| Formula | Case | Functional | Remark | Initial-state O 1s binding-energy shift (relative to its element's mean in the defect-free film) [eV] | Initial-state O 1s binding-energy shift (relative to the same atom without the defect) [eV] |
|---|---|---|---|---|---|
| non-crystalline InGaZnO$_{4}$ | O atom (bonded to 4 Zn; 2.85 Å from the defect) at an O vacancy holding one H (charge -1; as H on metal; the missing O was bonded to 1 Ga and 2 Zn; nearest metals Zn at 1.9 Å, Ga at 2.0 Å, Zn at 2.1 Å, Ga at 2.6 Å and Zn at 2.9 Å) | r2SCAN | not checked against measurements; a learned potential made the glass; metals trap two of the electrons, and in HSE06 such forms are almost never as stable as charge +1; includes a lasting rearrangement of the glass; without the cell's charged background, about 0.2 eV higher per unit of positive charge; with the core hole its sign may differ | -0.10 | 0.14 |